Q: What does PBEsol ΔSCF on r²SCAN+rVV10 geometries give for a surface Ti atom (bonded to 7 Si, and to Cl of the adsorbate; 0.1 Å above the adsorbate-free surface's top heavy atom) beside reacted AlMe2Cl (inserted into a surface bond) on clean C54-TiSi2(001) (surface coverage 0.64 nm⁻²) (remark: its lab check passed, but had no case like this; the thin slab distorts; the surface is metastable, as it has a lower form; its calibration, in a metal, may not carry over; other products may be lower)?
A: The Ti 2p3/2 BE (vs. EF, one-point calibration to experiment) is 453.99 eV.

Q: What does RPBE ΔSCF on r²SCAN+rVV10 geometries give for a surface Ti atom (bonded to 5 N, and to N of the adsorbate; 0.1 Å below the adsorbate-free surface's top heavy atom) beside reacted N2O (split into N2 (on Ti) and O (on Ti)) on clean TiN(100) slab (surface coverage 0.86 nm⁻²) (remark: its lab check passed, but had no case like this; its calibration, in a metal, may not carry over; other products may be lower)?
A: The Ti 2p3/2 BE (vs. EF, one-point calibration to experiment) is 454.74 eV.